SnO<sub>2</sub> (tin oxide) (space group P3<sub>2</sub>21) | MACE-MPA-0 (machine-learned potential) | Voigt–Reuss–Hill shear modulus: 4.37 GPa | isotropic Young's modulus in the Voigt–Reuss–Hill (VRH) scheme: 10.28 GPa | elastic stiffness constant C<sub>11</sub>: 15.67 GPa | elastic stiffness constant C<sub>12</sub>: 4.91 GPa | elastic stiffness constant C<sub>13</sub>: -1.58 GPa | elastic stiffness constant C<sub>33</sub>: 13.98 GPa; vs expt.: SnO2 (P42/mnm): Young's modulus = 263 GPa (298 K); SnO2 (rutile, P42/mnm): shear modulus = 101.8 GPa